First-principles data

crystal, symmetry, case, method, remark, formation energy [eV/atom], observed
LiLu4AlSe8, F-43m, -, PBEsol, -, -1.5, -
SbI2, -, two-dimensional crystal, PBE, -, 0.0, -
Co4GeTi, P-6m2, -, MACE-MPA-0 (machine-learned potential), -, -0.2, -
SnZnTe2, R-3m, -, PBEsol, -, -0.2, -
CuAlSSe, Cc, -, r2SCAN, -, -0.9, -
ZnS (zinc monosulfide), P6_3/mmc, -, LDA, doubtful: it includes the strain energy of another functional's geometry, -0.6, "ZnS (zincblende, F-43m): formation enthalpy -206 kJ/mol (298.15 K)"
HfZrN, Pm, -, SCAN, doubtful: it includes the strain energy of another functional's geometry, -1.4, -
TlGaCl2Br2, C2/m, -, rev-vdW-DF2, -, -1.1, -
Cd2ZnSeTe2, P3m1, -, PBEsol, -, -0.4, -
Sc2AlGaP4, P3m1, -, PBE, doubtful: it includes the strain energy of another functional's geometry, -0.7, -
AlScO3, P3m1, -, PBE+D3(BJ), -, -3.2, -
InBNP, P-6m2, -, LDA, -, 0.3, -
YSc2AlN4, R3m, -, PBE, -, -1.6, -
CoNi3Ge2Si2, Pm, -, PET-OMat-S (machine-learned potential), -, -0.4, -
orthorhombic LiTiPO5, -, -, r2SCAN+D3(BJ)-ATM, doubtful: it includes the strain energy of another functional's geometry, -2.9, -
Ga5InSb6, P3m1, -, LDA, doubtful: it includes the strain energy of another functional's geometry, -0.1, -